{"compound": "B3 ZnO", "system": "V(Zn)×, 32-atom supercell", "method": "GGA-PBE", "remark": "doubtful: the moment doesn't fit the electron count, so bands are partly filled on this k-mesh", "total magnetic moment per cell [μ_B]": 1.535, "largest atomic spin magnetic moment [μ_B]": 0.177}
{"compound": "Al4Se3S", "space_group": "P3m1", "system": "neutral Cu interstitial, 32-atom cell", "method": "r²SCAN+D3(BJ)", "remark": "doubtful", "total magnetic moment per cell [μ_B]": 0.333, "largest atomic spin magnetic moment [μ_B]": 0.019}
{"compound": "Cu2O", "space_group": "Pn-3m", "system": "Mn substituting for Cu, 1 in 16", "method": "GGA-PBEsol", "total magnetic moment per cell [μ_B]": 4.031, "largest atomic spin magnetic moment [μ_B]": 3.763}
{"compound": "Se2 W1", "system": "P(Se) in a sheet, biaxial ε_∥ = +1%, doping level 1 in 24", "method": "GGA-PBE", "remark": "doubtful", "total magnetic moment per cell [μ_B]": 0.427, "largest atomic spin magnetic moment [μ_B]": 0.029}
{"compound": "diamond cubic Si", "system": "Cuᵢ×, 32-atom supercell", "method": "PW91", "remark": "doubtful", "total magnetic moment per cell [μ_B]": 0.225, "largest atomic spin magnetic moment [μ_B]": 0.016}
{"compound": "O6 Te1 Zn3", "space_group": "R3, No. 146", "system": "V(Zn)× (site 1 of 3), 40-atom supercell", "method": "r²SCAN", "total magnetic moment per cell [μ_B]": 2, "largest atomic spin magnetic moment [μ_B]": 0.255}
{"compound": "Mg5 S4 Se1", "space_group": "I4̄m2, No. 119", "system": "P(S) (site 2 of 2), 25% P doping", "method": "r²SCAN", "remark": "doubtful", "total magnetic moment per cell [μ_B]": 0.333, "largest atomic spin magnetic moment [μ_B]": 0.144}
{"compound": "Al3 Ga2 In1 N6", "space_group": "Cm, No. 8", "system": "V(Al)× (site 3 of 3), 36-atom supercell", "method": "rSCAN", "total magnetic moment per cell [μ_B]": 3, "largest atomic spin magnetic moment [μ_B]": 0.538}